{"formula": "subsurface F interstitial in CoSi2(110) (Co/Si termination)", "case": "areal fluorine concentration 1.2 nm⁻², lowest-energy configuration with the atom 2.15–4.3 Å below the surface", "xc": "rev-vdW-DF2", "height of F above the clean surface's top atoms [Å]": -2.15, "distance from F to the nearest Si [Å]": 1.83, "distance from F to the nearest Co [Å]": 1.93, "Bader charge of F [e]": -0.94}